DFT results

Crystal & Symmetry & Case & Method & Remark & Result \\
\hline
rhenium (Re) & No. 194 & cleavage fracture on (0001) planes, cleaved between atomic layers spaced 2.23 Å apart & r²SCAN & not checked against measurements; in r2SCAN the structure is unstable, or nearly so, even before it's strained; may depend on the slab's thickness & relaxed cleavage energy (sum over both faces, 1×1 cell) 5.62 J/m² \\
Pt & Fm-3m & cleavage on the (311) plane, cut between atomic planes 1.19 Å apart & RPBE on rescaled r2SCAN geometries & not checked against measurements & relaxed cleavage energy (sum over both faces, 1×1 cell) 3.09 J/m²; unrelaxed work of separation (both surfaces combined) 3.39 J/m²; critical stress σ$_{c}$ for rigid cleavage, estimated at the r²SCAN peak-stress opening 23.4 GPa \\
KTO (KTaO$_{3}$) & No. 221 & cleavage fracture on (100) planes, cubic perovskite phase, separation between atomic layers spaced 2.00 Å, K/O outer layer on one fracture face and Ta/O outer layer on the other & PBEsol on rescaled r2SCAN geometries & not checked against measurements; may depend on the slab's thickness & relaxed cleavage energy (sum over both faces, 1×1 cell) 2.31 J/m²; unrelaxed work of separation (both surfaces combined) 3.64 J/m² \\
hafnium diboride (HfB$_{2}$) & No. 191 & cleavage fracture on (10-10) planes, AlB$_{2}$ prototype, cleavage through the 0.91 Å interlayer gap, complementary Hf and B terminations & r2SCAN+rVV10 on r2SCAN geometries & not checked against measurements; r2SCAN probably overstates the clean faces' magnetism & relaxed cleavage energy (sum over both faces, 1×1 cell) 9.09 J/m²; unrelaxed work of separation (both surfaces combined) 10.15 J/m²; critical stress σ$_{c}$ for rigid cleavage, estimated at the r²SCAN peak-stress opening 60.1 GPa \\
AlSb & F-43m & cleavage on the (111) plane, cut between atomic planes 2.67 Å apart, with Al outermost on one side and Sb on the other & r²SCAN & not checked against measurements; the clean faces are a reconstruction, which may need heat to form; may depend on the slab's thickness & relaxed cleavage energy (sum over both faces, 1×1 cell) 2.07 J/m² \\
titanium trialuminide (TiAl$_{3}$) & No. 139 & cleavage fracture on (101) planes, D0₂₂, cleaved between planes 0.87 Å apart, Al-terminated on both sides & r²SCAN & not checked against measurements; r2SCAN probably overstates the clean faces' magnetism & relaxed cleavage energy (sum over both faces, 1×1 cell) 3.99 J/m²; unrelaxed work of separation (both surfaces combined) 4.18 J/m²; theoretical cohesive strength for rigid-block separation 25.2 GPa; crack opening at the maximum of the traction–separation curve 0.71 Å; unrelaxed cleavage energy per broken bond 0.47 eV \\
Ir & Fm-3m & cleavage through a sheet of Au on Ir sites in the (111) plane, 3.91 Au per nm² or 1 per 4 primitive cells of the plane, neutral cell, cut between atomic planes 2.22 Å apart & PBEsol on rescaled r2SCAN geometries & not checked against measurements & relaxed work of separation W$_{sep}$ (both surfaces combined) 4.45 J/m² \\
Rh & Fm-3m & cleavage through a sheet of Bi on Rh sites in the (111) plane, 4.0 Bi per nm² or 1 per 4 primitive cells of the plane, neutral cell, cut between atomic planes 2.19 Å apart & PBEsol on rescaled r2SCAN geometries & not checked against measurements & relaxed work of separation W$_{sep}$ (both surfaces combined) 3.30 J/m² \\